cubic molybdenum (Im-3m), (100) cleavage with Cd replacing Mo atoms at the fracture plane, Cd areal density 2.52 nm⁻², i.e. 1 per 4 in-plane primitive cells, uncharged cell, interlayer spacing 1.58 Å at the cut
functional: DFT (r2SCAN)
remark: not checked against measurements; r2SCAN probably overstates the clean faces' magnetism
rigid ΔW_sep per Cd atom (doped minus pure crystal): -2.99 eV
theoretical cohesive strength for rigid-block separation: 36.8 GPa
relative change in maximum cleavage stress compared with the pristine crystal: -14.1 %